A top In atom (originally bonded to 3 O and 3 F) carrying 2 NMe2 (the surface has 2 F fewer) on fluorinated bixbyite In2O3(111), with 3.4 F per nm² (1.78 nm² cell) was studied in r2SCAN+rVV10 (remark: a state may be metastable), where its Bader charge of the In atom equals 1.88 e, its combined Bader charge of the ligands equals -0.97 e, its Δz of the In atom (positive outward) equals 0.37 Å, its bond length from the In atom to its nearest bonded surface atom equals 2.17 Å and its number of bonds anchoring the indium atom to the surface that remain equals 4.

Within DFT (r2SCAN), In substituting for Zn (In_Zn) in zinc-blende SeZn (F-43m, no. 216) is found to have a Q_Bader(In), q = +1 of 1.18 e.

Within DFT (r2SCAN), In substituting for Ce (In_Ce) in ceria (CeO2) (Fm-3m, no. 225) is found to have a Q_Bader(In), q = +2 of 2.02 e, a Q_Bader(In), q = +1 of 2.03 e and a Q_Bader(In), q = -1 of 2.02 e.

Within r2SCAN+rVV10, In substituting for Cd (In_Cd) in wurtzite CdSe (P6_3mc, no. 186) is found to have a Q_Bader(In), q = +1 of 1.19 e.

Within r2SCAN+rVV10, the reaction In (adatom) + Al (top layer) → In (top layer) + Al (adatom) (incorporation of an adatom) on clean AlN(10-10) surface (lateral cell area of 1.23 nm²) (remark: includes a rearrangement of the surface) is found to have a Bader charge of the In atom (in the top layer) of 0.67 e.

Within r2SCAN+rVV10, a top In atom (originally bonded to 6 F) carrying 3 acac (the surface has 3 F fewer) on (01-12) facet of InF3 (A = 1.17 nm² per surface cell) (remark: a state may be metastable; crowded by its periodic images) is found to have a Bader charge of the In atom of 2.16 e, a combined Bader charge of the ligands of -1.92 e, a Δz of the In atom (positive outward) of 1.32 Å, a bond length from the In atom to its nearest bonded surface atom of 2.11 Å and a number of bonds anchoring the indium atom to the surface that remain of 4.

In substituting for Si (In_Si) in sinoite (N2OSi2) was studied in DFT (r2SCAN), where its Q_Bader(In), q = -1 equals 1.79 e and its Q_Bader(In), q = -3 equals 1.09 e.

Within DFT (r2SCAN), In on Ge's site in rutile GeO2 (P42/mnm) is found to have a Q_Bader(In), q = -1 of 2.07 e.

Within DFT (r2SCAN), In substituting for Zr (In_Zr) in ordered Hf0.5Zr0.5O2 (P-1, no. 2) (chemically ordered alloy) is found to have a Q_Bader(In), q = +1 of 2.04 e and a Q_Bader(In), q = -1 of 2.03 e.